Calculated properties

When Sb substituting for Se (next to 1 La, 3 Na and 2 Y) in Na2LaYSe4 in P2/m (1 in 16) is calculated with GGA-PBEsol, the total magnetization of the cell is 0.903 μ_B and the largest on-site spin moment is 0.381 μ_B.
When neutral Ni on the Pt site (Ni(Pt)) in Ca₃Ni₇Pt₂ in R-3m (supercell size: 36 atoms) is calculated with GGA-PBEsol (remark: doubtful), the total magnetization of the cell is 6.45 μ_B.
We ran r²SCAN on neutral interstitial As (Asᵢ) in AlAs₄In₃ in R3m (supercell size: 48 atoms) (remark: doubtful) and found that its total magnetization of the cell is 0.333 μ_B and its largest on-site spin moment is 0.061 μ_B.
We ran DFT-LDA on a Cd atom occupying an Ag lattice site (Cd(Ag)) in AgBaFTe in P4/nmm (x_Cd = 25%) (remark: doubtful) and found that its total magnetization of the cell is 0.435 μ_B and its largest on-site spin moment is 0.062 μ_B.
We ran DFT-LDA on a Ge atom occupying a B lattice site (Ge(B)) in low-pressure BMg₃N₃ (site fraction 1/8) (remark: doubtful: the moment doesn't fit the electron count, so bands are partly filled on this k-mesh) and found that its total magnetization of the cell is 0.876 μ_B and its largest on-site spin moment is 0.193 μ_B.
When a Ni atom occupying a Cu lattice site (Ni(Cu)) in CuGaHg₂Te₄ in I-42m (site fraction 1/4) is calculated with PBEsol+SOC, the total magnetization of the cell is 0.901 μ_B, the largest on-site spin moment is 0.496 μ_B and the maximum on-site orbital magnetic moment (absolute value) is 0.052 μ_B.
We ran r2SCAN+D3(BJ)-ATM on a neutral Al vacancy (site 2 of 2) in ZnAl2SnN4 in Pm (32-atom cell) and found that its total magnetization of the cell is 2.993 μ_B and its largest on-site spin moment is 0.664 μ_B.
When neutral Ni on the Al site (Ni(Al)) (6-fold site) in inverse spinel Al₂NiO₄ in Imma (supercell size: 28 atoms) is calculated with SCAN+rVV10, the total magnetization of the cell is 9 μ_B and the largest on-site spin moment is 1.553 μ_B.
When a Ga atom occupying a Si lattice site (Ga(Si)) in O₂Si in I-42d (site fraction 1/16) is calculated with DFT-LDA, the total magnetization of the cell is 1 μ_B and the largest on-site spin moment is 0.084 μ_B.
When a Zn atom occupying a Mn lattice site (Zn(Mn)) in Cs₂F₅Mn in P4/mmm (site fraction 1/4) is calculated with r2SCAN+rVV10 (remark: not the ground state), the total magnetization of the cell is 11 μ_B and the largest on-site spin moment is 3.278 μ_B.
When Hf substituting for V in zircon-type ScVO4 in I41/amd (1 in 8) is calculated with GGA-PBEsol, the total magnetization of the cell is 0.936 μ_B and the largest on-site spin moment is 0.094 μ_B.
We ran revPBE0 on Pt substituting for Sc in delafossite ScCuO2 in R-3m (1 in 7) and found that its total magnetization of the cell is 1 μ_B and its largest on-site spin moment is 0.607 μ_B.
We ran mTASK on a Ta atom occupying a Ba lattice site (Ta(Ba)) in Ba₂LaO₆Ru in R-3 (site fraction 1/6) and found that its total magnetization of the cell is 6 μ_B and its largest on-site spin moment is 1.760 μ_B.
We ran DFT-LDA on Ca substituting for Tl (4-fold site) in Tl4ZrS4 in C2/m (1 in 12) (remark: doubtful) and found that its total magnetization of the cell is 0.000 μ_B and its largest on-site spin moment is 0.000 μ_B.
When a Co atom occupying a Ga lattice site (Co(Ga)) in GaS in R-3m (site fraction 1/14) is calculated with AK13, the total magnetization of the cell is 1.997 μ_B and the largest on-site spin moment is 2.059 μ_B.
We ran GGA-PBEsol on a neutral F monovacancy (V(F)) in F₃FrPb in R3c (supercell size: 30 atoms) and found that its total magnetization of the cell is 1 μ_B and its largest on-site spin moment is 0.191 μ_B.
We ran vdW-DF-cx on a W atom occupying an Y lattice site (W(Y)) (site 2 of 2) in cubic O₃Y₂ in Ia-3 (site fraction 1/16) and found that its total magnetization of the cell is 3 μ_B.
When an Au atom occupying a Si lattice site (Au(Si)) in B20 CoSi in P2₁3 (site fraction 1/16) is calculated with PBEsol+SOC (remark: doubtful), the total magnetization of the cell is 1 μ_B.
When Mg substituting for Li in LiNb3O8 in Cm (1 in 4) is calculated with HSE (remark: doubtful), the total magnetization of the cell is 1 μ_B.
We ran MS-PBEl on a N atom occupying an O lattice site (N(O)) (next to 2 Cd and 2 Sn) in Cd₂MgO₆Sn₃ in P1 (site fraction 1/12) and found that its total magnetization of the cell is 1 μ_B and its largest on-site spin moment is 0.302 μ_B.
We ran r2SCAN+rVV10 on a neutral H vacancy (site 2 of 3) in LiH3NI in P21 (48-atom cell) and found that its total magnetization of the cell is 1 μ_B and its largest on-site spin moment is 0.312 μ_B.
We ran r²SCAN on F₁₆La₃Na₃O₂Sr₃ in P1 (widely separated impurity pair) and found that its total magnetization of the cell is 2 μ_B and its largest on-site spin moment is 0.902 μ_B.
We ran rev-vdW-DF2 on Al substituting for Si in InSiS3 in P-31m (1 in 6) (remark: doubtful: the cell isn't fully relaxed) and found that its total magnetization of the cell is 0.924 μ_B and its largest on-site spin moment is 0.116 μ_B.
We ran r2SCAN+rVV10 on a neutral F interstitial in scheelite-type BaWO4 in I41/a (24-atom cell) and found that its total magnetization of the cell is 1 μ_B and its largest on-site spin moment is 0.581 μ_B.
When a Sn atom occupying an Al lattice site (Sn(Al)) in AlB₂LuO₆ in R-3 (site fraction 1/4) is calculated with vdW-DF2, the total magnetization of the cell is 0.994 μ_B and the largest on-site spin moment is 0.394 μ_B.
When As substituting for O (4-fold site) in hexagonal InGaO3 in P63/mmc (1 in 18) is calculated with DD-r2SCANH, the total magnetization of the cell is 1 μ_B and the largest on-site spin moment is 0.361 μ_B.
We ran r²SCAN on a neutral Br vacancy (site 1 of 2) in Cs4HBr3 in Cmmm (32-atom cell) and found that its total magnetization of the cell is 1 μ_B and its largest on-site spin moment is 0.017 μ_B.
When a Co atom occupying a Cu lattice site (Co(Cu)) in CuNa₅O₂S in P4/mmm (site fraction 1/4) is calculated with GGA-PBEsol, the total magnetization of the cell is 2 μ_B and the largest on-site spin moment is 1.757 μ_B.
When In substituting for Ge (site 2 of 2) in SnGe3O8 in C2 (1 in 6) is calculated with PBEsol+D3(BJ), the total magnetization of the cell is 1 μ_B and the largest on-site spin moment is 0.167 μ_B.
We ran r2SCAN+rVV10 on neutral Ni on the Sc site (Ni(Sc)) in F₅NiSc in C2/c (supercell size: 28 atoms) (remark: not the ground state) and found that its total magnetization of the cell is 11 μ_B and its largest on-site spin moment is 1.893 μ_B.
When a neutral H interstitial in La2CoPtO6 in P21/c (40-atom cell) is calculated with r2SCAN+rVV10, the total magnetization of the cell is 11 μ_B and the largest on-site spin moment is 2.542 μ_B.
We ran GGA-PBEsol on a Sn atom occupying an Al lattice site (Sn(Al)) (site 5 of 8) in Al₂AsP in P3m1 (site fraction 1/32) (remark: doubtful: the moment doesn't fit the electron count, so bands are partly filled on this k-mesh) and found that its total magnetization of the cell is 0.556 μ_B and its largest on-site spin moment is 0.071 μ_B.